{"compound": "Cu diffusion along the coincidence interface of Ru(0001) with Ta-terminated WC-type TaN(0001)", "system": "16:13 coincidence cell, rotation angle 13.9°, TaN strained by 2.2% and 2.2%", "method": "DFT-PBEsol", "remark": "the same calculation in r2SCAN missed its lab check; an idealized interface; metastable, as the host can rebuild around the defect", "relative energy of the substitutional Cu–vacancy pair on Ru sites, referenced to the most stable Cu state there [eV]": 1.60}